Within PBEsol on rescaled r²SCAN geometries, a free-standing 0.47 nm diameter [2-1-10] nanowire of Cu2Al3 in P-3m1 (5 atoms per repeat, as Al3Cu2) (remark: run without spin, though it may be magnetic) is found to have an electronic density of states at the Fermi energy, N(EF) of 1.05 states/(eV atom).
Within PBEsol on rescaled r²SCAN geometries, a free-standing 1.14 nm thick (110) film of Cu in Fm-3m (9 atomic layers, with 5.5 F atoms/nm² adsorbed in an ordered layer on the top face) is found to have a DOS(EF) normalised by the number of atoms in the conductor of 0.328 states/(eV atom).
A random distribution of Ge on the Al sublattice of RuAl in No. 221 (24% of Al sites, equivalent to 11.8 per 100 total lattice sites) was studied in PBEsol, where its electronic density of states at the Fermi energy, N(EF) equals 0.72 states/(eV atom).
Within PBEsol + non-self-consistent spin-orbit coupling on rescaled r²SCAN geometries, an unsupported (001) film with a thickness of 0.57 nm, made of TaP in No. 109 (4-atomic-layer slab, asymmetric termination, ordered H adsorption on the Ta-terminated top side at a coverage of 9 × 10¹⁴ atoms/cm²) (remark: the relaxation wasn't fully converged; functionals differ widely on its moments) is found to have a DOS(EF) normalised by the number of atoms in the conductor of 0.824 states/(eV atom).
Randomly placed V atoms on Ru sites in Ru in P63/mmc (12.0 per 100 lattice sites) was studied in LDA on PBEsol geometries, where its electronic density of states at the Fermi energy, N(EF) equals 0.85 states/(eV atom).
Within PBEsol on rescaled r²SCAN geometries, a free-standing 1.97 nm diameter [111] nanowire of Ta in Im-3m (48 atoms per repeat) is found to have an electronic density of states at the Fermi energy, N(EF) of 1.17 states/(eV atom).
Within PBEsol, amorphous Rh50Ti50 (melt-quenched) (remark: a learned potential made the glass) is found to have a Fermi-level density of states of 0.86 states/(eV atom).
An unsupported (0001) film with a thickness of 3.92 nm, made of Ta2N in No. 164 (24-atomic-layer slab, Ta-terminated on both sides, unrelaxed spacing of 1.26 Å to the subsurface N layer) was studied in RPBE on rescaled r²SCAN geometries, where its electronic density of states at the Fermi energy, N(EF) equals 0.402 states/(eV atom).
Within PBEsol, a random distribution of Ag on the Al sublattice of Al3Sc in No. 221 (16% of Al sites, equivalent to 12.0 per 100 total lattice sites) is found to have an electronic density of states at the Fermi energy, N(EF) of 0.36 states/(eV atom).
Within PBEsol, randomly placed Cr atoms on Mo sites in Mo in Im-3m (6.0 per 100 lattice sites, begun with parallel moments) is found to have an electronic density of states at the Fermi energy, N(EF) of 0.58 states/(eV atom).
Within RPBE on rescaled r²SCAN geometries, a freestanding [110]-oriented nanowire, 0.57 nm in diameter, of OsAl in No. 221 (8 atoms per unit cell, composition Al4Os4) (remark: partly reconstructed from the ideal cut) is found to have a smearing-broadened DOS(EF) for an in-gap Fermi level of 0.263 states/(eV atom).
A free-standing 1.84 nm thick (110) film of Co in Fm-3m (15 atomic layers) was studied in RPBE on rescaled PBEsol geometries (remark: a lower magnetic state may have been missed), where its electronic density of states at the Fermi energy, N(EF) equals 1.29 states/(eV atom).
An unsupported (100) film with a thickness of 1.14 nm, made of Rh in No. 225 (6 atomic planes, ordered array of 6.9 Cl adatoms per nm² on the upper surface) was studied in PBEsol on rescaled r²SCAN geometries (remark: functionals differ widely on its moments), where its DOS(EF) normalised by the number of atoms in the conductor equals 1.50 states/(eV atom).
A random distribution of Zr on the Al sublattice of Zr4Al3 in No. 191 (14% of Al sites, equivalent to 6.2 per 100 total lattice sites) was studied in LDA on PBEsol geometries, where its electronic density of states at the Fermi energy, N(EF) equals 0.79 states/(eV atom).
Within LDA on PBEsol geometries, a random distribution of Ar on the Al sublattice of NiAl in No. 221 (12% of Al sites, equivalent to 6.1 per 100 total lattice sites) (remark: the lattice partly rebuilt itself on relaxing; a cell changed shape, which a film might not allow) is found to have an electronic density of states at the Fermi energy, N(EF) of 0.45 states/(eV atom).
Within RPBE on rescaled r²SCAN geometries, a freestanding [10-10]-oriented nanowire, 0.82 nm in diameter, of NbSi2 in No. 180 (30 atoms per unit cell, composition Nb10Si20) (remark: its moments gain little, and may vanish with more k-points) is found to have an electronic density of states at the Fermi energy, N(EF) of 0.824 states/(eV atom).
A free-standing 1.91 nm diameter [110] nanowire of CoAl in Pm-3m (102 atoms per repeat, as Al51Co51) was studied in r²SCAN on rescaled PBEsol geometries, where its electronic density of states at the Fermi energy, N(EF) equals 0.278 states/(eV atom).
A free-standing 0.77 nm thick (0001) film of Al3Ir in P63/mmc (6 atomic layers, both faces Al-terminated and cut 1.32 Å above the next Al/Ir layer) was studied in r2SCAN (remark: magnetic here, unlike the bulk, perhaps spuriously; another spin state competes), where its electronic density of states at the Fermi energy, N(EF) equals 0.303 states/(eV atom).
Within LDA on PBEsol geometries, a random distribution of Zn on the Al sublattice of CuAl2 in No. 140 (9% of Al sites, equivalent to 6.2 per 100 total lattice sites) is found to have an electronic density of states at the Fermi energy, N(EF) of 0.36 states/(eV atom).
An unsupported (100) film with a thickness of 0.67 nm, made of NbP in No. 109 (4 atomic planes, ordered array of 2.6 N adatoms per nm² on the upper surface) was studied in r2SCAN (remark: magnetic here, unlike the bulk, perhaps spuriously; functionals differ widely on its moments), where its DOS(EF) normalised by the number of atoms in the conductor equals 0.603 states/(eV atom).
A freestanding [110]-oriented nanowire, 1.07 nm in diameter, of AuAl2 in No. 225 (21 atoms per unit cell, composition Al14Au7) was studied in r2SCAN (remark: partly reconstructed from the ideal cut), where its electronic density of states at the Fermi energy, N(EF) equals 0.340 states/(eV atom).
Within LDA on PBEsol geometries, a random distribution of Zr on the Al sublattice of Al in No. 225 (concentration of 12.0 per 100 host sites) is found to have an electronic density of states at the Fermi energy, N(EF) of 0.47 states/(eV atom).